Simulation summary

C$_{10}$H$_{6}$Se$_{2}$ (space group P$\bar{1}$), at 1.5 GPa
functional: LDA
hole mass (harmonic mean over directions): 1.781 m_e

Ca9Te2SeC9 (space group P-62m)
functional: rSCAN
hole mass (harmonic mean over directions): 0.489 m_e

Mg$_{4}$SnSiO$_{8}$ (space group P3m1), -2% uniaxial strain along [1-100]
functional: PBEsol
hole mass (harmonic mean over directions): 3.658 m_e
energy relative to the unstrained cell: 1.681 meV/atom
uniaxial stress, positive in tension: -2.429 GPa

Cs2InBiI6 (cesium indium bismuth iodide) (space group R3, rhombohedral), applied [1-100]–[0001] shear of +0.75%
functional: optB88-vdW
hole mass (harmonic mean over directions): 0.068 m_e

SrGeSb2O8 (space group C2/m)
functional: r2SCAN
remark: doubtful
hole mass (harmonic mean over directions): 2.347 m_e

BiPbF$_{7}$ (bismuth lead fluoride) (space group P$\bar{1}$)
functional: rVV10
hole mass (harmonic mean over directions): 2.290 m_e
shear modulus (Hill average): 9.38 GPa
Young's modulus (Hill average): 25.07 GPa
Poisson's ratio (Hill average): 0.337

6H-SiC (space group P63mc)
functional: optB88-vdW
hole mass (harmonic mean over directions): 0.647 m_e
expt.: hole mass = 1 m_e (6H, p-type, Hall measurements)

Ga$_{2}$Al$_{2}$PAs$_{3}$ (space group P3m1), +1% uniaxial strain along [0001]
functional: SCAN
hole mass (harmonic mean over directions): 0.211 m_e
energy relative to the unstrained cell: 1.101 meV/atom
uniaxial stress, positive in tension: 1.562 GPa